Calculated properties

RuHCl(CO)3* → RuCl(CO)3* + H* on Ru(0001) by harmonic transition-state theory on optB88-vdW//rev-vdW-DF2 (remark: the same calculation in rev-vdW-DF2 missed its lab check on barriers) => log10(k_rev/s⁻¹) at 300 °C, per site at unit coverages 6.8